DFT results

HSE06 + one-dimensional multiphonon theory predicts that a pair made of a vanadium-for-Si substitution and a Si vacancy in 4H-SiC (P6_3mc) (on the hexagonal site of Si and the quasi-cubic site of Si, net spin 1 μB at charge 0 and 2 μB at charge -1) (remark: the same atoms are lower as another defect; the spin is unsure; may be a broken-symmetry spin state; other routes probably dominate; such values missed their lab check badly, and real capture can be far faster) has a direct multiphonon capture cross-section at 300 K (hole capture at charge -1) of 3.9e-21 cm², a direct multiphonon capture cross-section at 150 K (hole capture at charge -1) of 3.9e-21 cm², a direct multiphonon capture cross-section at 450 K (hole capture at charge -1) of 7.8e-21 cm², a direct multiphonon capture coefficient at 300 K (hole capture at charge -1) of 3.6e-14 cm³/s and an activation energy of the capture cross-section near 300 K (hole capture at charge -1) of 0.02 eV.

PBEsol predicts that a single P adatom on bare AlN(10-10) (remark: not checked against measurements) has an adsorption energy from the free atom (negative if bound) of -3.091 eV.

HSE06 on r2SCAN+rVV10 geometries gives a free-standing (010) slab of monoclinic (P21/c) HfO2 with 5 cation layers (bare) (remark: not checked against measurements) a surface energy (mean of both faces) of 1.44 J/m², an energy relative to the bulk monoclinic (P21/c) phase of 473.7 meV per cation and a magnitude of the difference between its faces' vacuum levels of 0.00 eV.

ωB97X-D3(BJ) gives gaseous MoO2(Si(OH)3)Br (remark: a species has a lower, rearranged form) a dipole moment of 2.02 D.

B3LYP-D4/C-PCM with no outer waters gives TeO(C2HO4)2(OH)3⁻ (aq) (octahedral, singlet, ligand bound by 2 carboxyl O, protonated at carboxyl O ×2; ligand, in any protonation state: oxalate) a O-H bond length of the most positive H of 0.978 Å, a zero-point energy of 313.8 kJ/mol and a coordination number of Te of 6.

HSE06 on r2SCAN geometries predicts that Co on Si's site at the 30° Shockley partial in Si (Fd-3m) (Burgers vector 1/6⟨112⟩, line along ⟨110⟩, glide plane (111), core structure: glide set, with its core atoms paired along the line, one defect per 15.4 Å of line) (remark: the same calculation in r2SCAN missed its lab check; for the charge and state that HSE06 prefers) has a binding energy to the dislocation (positive if they attract, charge -1) of 0.93 eV and a binding energy to the dislocation (positive if they attract, charge 0) of 0.63 eV.

r2SCAN+rVV10 predicts that a parallel-plate capacitor of wurtzite-type Al0.67Sc0.33N(0001) with both W(110) plates grounded (10 cation planes thick, ordered alloy with zigzag chains of the rarer cation, bcc W strained to fit the film, abrupt single-domain model) (remark: not checked against measurements) has an out-of-plane zero-field polarization of the structure in the film's middle (counted from the layered hexagonal structure) of 108.8 μC/cm², an electric displacement field in the film's middle of 109.9 μC/cm², an out-of-plane strain in the film's middle (relative to the bulk at the same in-plane lattice) of 0.3 % and a mean out-of-plane polar cation-anion offset in the bulk of 0.50 Å.

HSE06 on r2SCAN+rVV10 geometries predicts that tetragonal (P42/nmc) HfO2 with La on 6.25% of the cation sites and compensating vacancies on 1.56% of the O sites (clamped to the polar phase's (001) plane at -3% biaxial strain, in its own lowest orientation, one quasi-random Hf30La2O63 cell) (remark: not checked against measurements; the tetragonal cell is distorted, and is tetragonal only on average) has a highest filled level relative to the polar Pca21 film's (aligned at the anions) of -0.04 eV and a lowest empty level relative to the polar Pca21 film's (aligned at the anions) of 0.48 eV.

r2SCAN+rVV10 predicts that the reaction Al-O + HCl → Al-Cl + H-O of one molecule with one Al-O bond in Al2SiO5 (amorphous) (mean over 2 typical bonds) (remark: barely checked against measurements; a learned potential made the glass; probably about 0.2 eV too low, to judge by coupled cluster on molecules; the search is unsure in glasses with a metal; many such bonds gave no path; the molecule may have easier ways to react; at some sites the attacked bond doesn't fully break; at some sites a higher saddle may lie on the way) has a transition-state energy (relative to the free gas and the empty glass) of 3.03 eV.

LAK ΔSCF on r2SCAN geometries predicts that an In atom (neighbours O at 2.07, 2.10, 2.16, 2.17, 2.19 and 2.33 Å; nearest metal Ga at 3.11 Å) in amorphous In-Ga mixed oxide with a molar In-to-Ga ratio of 1:5 (defect-free, quenched sample 4) (remark: not checked against measurements; a learned potential made the glass) has a core-level In 3d binding-energy shift (relative to its element's mean in the defect-free film) of -0.29 eV.

HISS gives interstitial hydrogen near the interface between amorphous La2O3 and the underlying amorphous SiO2 (2.8 Å into the amorphous La2O3 from interface 1, bonded to 1 La + 1 O at charge +1, bonded to 4 La at charge -1) (remark: one site in one model; the H stays a proton, with its electrons on the stack's own atoms; not converged with the cell's size; its depth differs with its charge; the same calculation in HSE06 missed its lab check) an effective correlation energy U (charge 0) of -1.81 eV.

TASK predicts that an O interstitial defect near the Al2O3–Al0.25Ga0.75N(0001) interface (4.8 Å into the Al0.25Ga0.75N from interface 1, the Ga face, (0001), of Al0.25Ga0.75N against Al2O3, bonded to 2 Al + 2 Ga at charge +2, bonded to 3 Al at charge -2) (remark: one site in one model; includes a wider rearrangement of the stack; the defect moves or rebonds away from this site; the same calculation in HSE06 missed its lab check) has an effective correlation energy U (charge +1) of -0.40 eV, an effective correlation energy U (charge 0) of 2.36 eV and an effective correlation energy U (charge -1) of -0.77 eV.

HSE06 gives the Al-In pair (AlSn–InSn) in cassiterite (SnO2) (charge -1, spin 1/2, about Cs symmetry, nucleus: O with 1 Al at 1.95 Å and 2 Sn at 2.05 to 2.06 Å, 2.68 Å from the atom with the most spin, mean of 2 alike) a principal ¹⁷O hyperfine value (smallest in size) of 1.00 MHz, a principal ¹⁷O hyperfine value (middle in size) of 1.14 MHz, a principal ¹⁷O hyperfine value (largest in size) of -13.9 MHz and a core-polarization part of the isotropic ¹⁷O hyperfine coupling of 3.98 MHz.

optB88-vdW//rev-vdW-DF2 predicts that the elementary step AlCl3* → AlCl2* + Cl* on NiAl(110) (Al/Ni termination) precovered with 3.7 cyclopentadienyl (Cp) per nm² (1.64 nm² cell) (remark: the same calculation in rev-vdW-DF2 missed its lab check on clean surfaces' barriers; the saddle has no imaginary mode on a rigid slab; it binds differently on the clean surface; the clean surface's cell may differ in width) has an energy of the transition state less that on the clean surface, both relative to the gas of 1.33 eV.

LDA predicts that Al- and V-codoped o-HfO2 (Pca2₁), Al at 3.12% and V at 3.12% of the cation sublattice (stress-free, one quasi-random Hf30AlVO64 cell, uniform polarization reversal with oxygen crossing the cation planes, through Pbcm) (remark: not checked against measurements) has a switching barrier of 147.2 meV per formula unit, an energy of the reversed state relative to the start, with the dopants left in place of -2.1 meV per formula unit and a spontaneous polarization (half the charge switched along c) of 72.6 μC/cm².

r2SCAN+rVV10 gives Gd-substituted polar orthorhombic Hf0.5Zr0.5O2 with Gd on 6.25% of cation sites and 1.56% of the O sites vacant to compensate it ((001) film at +2% biaxial strain, one quasi-random Hf15Zr15Gd2O63 cell, uniform polarization reversal with oxygen crossing the cation planes, through Pbcm) a mean travel of the anions relative to the cations of 0.732 Å and an effective charge of an anion over its travel of -2.08 e.

r2SCAN gives a Zn atom (bonded to 4 O; 3.66 Å from the defect) at an O vacancy with one H 3.6 Å away (charge -1; as H on metal; the missing O was bonded to 1 In, 2 Ga and 1 Zn; the metals nearest to the vacant site are Ga at 1.3 Å, In at 1.7 Å, Zn at 2.7 Å, Ga at 3.1 Å and Zn at 3.3 Å) in amorphous InGaZnO_x (In/Ga/Zn molar ratio 2/1/3) (remark: not checked against measurements; a learned potential made the glass; metals trap two of the electrons, and in HSE06 such forms are almost never as stable as charge +1; without the cell's charged background, about 0.2 eV higher per unit of positive charge; with the core hole its sign may differ) an initial-state Zn 1s binding-energy shift (relative to its element's mean in the defect-free film) of 0.11 eV and an initial-state Zn 1s binding-energy shift (relative to the same atom without the defect) of -0.08 eV.

ωB97M-V//ωB97X-D3(BJ) predicts that the gas-phase oxidative addition of H2O to Cu(acac) giving CuH(acac)(OH) (acac: acetylacetonate) has a Eckart tunneling factor at the highest transition state (100 °C) of 1.1, a Eckart tunneling factor at the highest transition state (200 °C) of 1, a Eckart tunneling factor at the highest transition state (300 °C) of 1 and a Eckart tunneling factor at the highest transition state (400 °C) of 1.

PBEsol ΔSCF on r2SCAN+rVV10 geometries predicts that an O atom (in Cl2MoO2; bonded to Mo) of reacted MoO2Cl2 (turned into Cl3MoO2 (with Cl from the slab, on Si)) on chlorine-passivated Si0.5Ge0.5(100)-2×1 surface (one Cl on each dimer atom) (coverage 0.82 per nm²) (remark: not checked against measurements; one random arrangement of the alloy; other products may be lower; less sure, as electrons probably drifted into a level that the hole pulls down) has a core-level O 1s binding-energy shift (relative to O bonded to Mo in gaseous MoO2Cl2) of -1.66 eV.

r2SCAN predicts that vacancy-mediated migration of Cu in Ni3Si (nickel silicide) (Pm-3m) (on Ni's site, paired with a vacancy of Ni) (remark: not checked against measurements; an upper bound; activation energies built on it missed their lab check) has a migration barrier (in all three dimensions) of 1.14 eV and a top of the highest hop in which the guest moves (above the lowest guest-vacancy pair) of 0.83 eV.

HSE06 on r2SCAN geometries gives an H atom (neighbours Ga at 1.58 Å (which has 3 O), Ga at 1.77 Å (4 O); nearest O at 2.30 and 2.46 Å) at an O vacancy with two H 3.8 and 4.0 Å away (charge +1; as unbonded H and H on metal; the missing O was bonded to 3 Ga; the metals nearest to the vacant site are Ga at 1.7 Å, Ga at 2.1 Å, Ga at 2.5 Å, Ga at 3.0 Å and Ga at 3.4 Å) in amorphous Ga-Zn oxide (Ga:Zn = 5:1) (remark: a learned potential made the glass; this form is never the stable one in HSE06) an isotropic ¹H hyperfine coupling of 5.2 MHz, a principal ¹H hyperfine value (smallest in size) of 3.2 MHz, a principal ¹H hyperfine value (middle in size) of 3.4 MHz and a principal ¹H hyperfine value (largest in size) of 9.1 MHz.

r2SCAN molecular dynamics predicts that the recoil ejection of AlF from the surface of aluminum (111) (clean starting surface, added fluorine coverage 14.5 nm⁻²) (kick along the outward normal to the group AlF as a whole, which has 1 Al-Al and 4 Al-F bonds to the surface and whose Al lies 1.46 Å below the highest atom, 0.83 nm² cell at 0 K, one trajectory after a recoil of 8.315 eV) has an angle of its flight from the normal (as the AlF2 comes clear) of 61 degrees, a kinetic energy of its lateral motion (as the AlF2 comes clear) of 0.81 eV, a kinetic energy of its rotation and vibration (as the AlF2 comes clear) of 0.13 eV, a kinetic energy of the slab (as the AlF2 comes clear) of 1.29 eV and a largest displacement in the slab (as the AlF2 comes clear) of 2.15 Å.

r2SCAN+rVV10 predicts that ferroelectric Pca21-phase Hf0.5Zr0.5O2 with uncompensated V_O (3.12% of O sites) (clamped to the polar phase's (001) plane at -2% biaxial strain, in its own lowest orientation, one quasi-random Hf16Zr16O62 cell) has a mean Bader charge of Hf of 2.71 e, a mean Bader charge of Zr of 2.55 e and a mean Bader charge of O of -1.36 e.

PBEsol gives a tin adatom on ruthenium (10-10) a distance to the nearest Ru atom (at its lowest site) of 2.72 Å, a height above the clean surface's outermost atom (at its lowest site) of 1.72 Å, a Bader charge (at its lowest site) of 0.33 e and a magnitude of its Hirshfeld spin moment (at its lowest site) of 0.00 μB.